Calculated properties

r2SCAN predicts that Mg2CdZn3O6 in P31m has a calculated minimum direct band gap of 1.737 eV.

HSE06@PBE gives the (001) surface of high-temperature clinoenstatite (MgSiO3) in C2/c (9.9 Å film) a calculated minimum direct band gap of 4.907 eV. Experimentally, bulk MgSiO3 (enstatite, Pbca) has a band gap of 8.8 eV (300 K, normal-incidence specular reflectance).

HSE06@PBE predicts that In2GaP3(100) surface in Imm2 (4.0 Å film) has a calculated minimum direct band gap of 2.561 eV.

HSE06 gives 2H-AgCoO2 in P63/mmc a calculated minimum direct band gap of 3.087 eV.

PBE+D3(BJ) gives a freestanding sheet of InGaSe2 in R3m (4 layers) a calculated minimum direct band gap of 0.604 eV.

PBE+D4 predicts that the (11-20) surface of HgCd2S2Se in P3m1 (4.2 Å film) has a calculated minimum direct band gap of 1.801 eV.

PBE predicts that β-Ag2Te(010) surface (6.8 Å film) has a calculated minimum direct band gap of 0.798 eV.

PBE0@PBE predicts that YAlO3 in R-3c has a calculated minimum direct band gap of 7.765 eV.